DFT results

RPA@r2SCAN predicts that trigonal In2GaAlN4 in P3m1 has an enthalpy of formation of -0.49 eV/atom.

vdW-DF-cx predicts that trigonal Sn4Ge7Si in P3m1 (remark: doubtful: it includes the strain energy of another functional's geometry) has an enthalpy of formation of 0.10 eV/atom.

PBEsol+D3(BJ) gives tetragonal MgAu2GeS4 in I-4 an enthalpy of formation of -0.45 eV/atom.

DFT-LDA gives monoclinic TaNbO2I4 in Cm (remark: doubtful: it includes the strain energy of another functional's geometry) an enthalpy of formation of -1.70 eV/atom.

r²SCAN predicts that monoclinic Pb2Sb2O4IBr in Pm has an enthalpy of formation of -1.31 eV/atom.

GGA-PBEsol predicts that Pt2CuAl3 in P-3m1 has an enthalpy of formation of -0.77 eV/atom.

HSE predicts that hexagonal Ti6InSb2 in P-62m (remark: doubtful: it includes the strain energy of another functional's geometry) has an enthalpy of formation of -0.35 eV/atom.

r²SCAN predicts that orthorhombic Sr2C3 in Pnnm has an enthalpy of formation of -0.23 eV/atom.

PET-OMat-S (machine-learned potential) gives Al6PAs5 in P-4m2 an enthalpy of formation of -0.50 eV/atom.

GGA-PBEsol predicts that YLuOs4Si4 in Cmmm has an enthalpy of formation of -0.72 eV/atom.

r²SCAN predicts that monoclinic MgPbP2O8 in C2/m has an enthalpy of formation of -2.20 eV/atom.

r2SCAN+D3(BJ) predicts that Cu4As in I4/m has an enthalpy of formation of 0.05 eV/atom.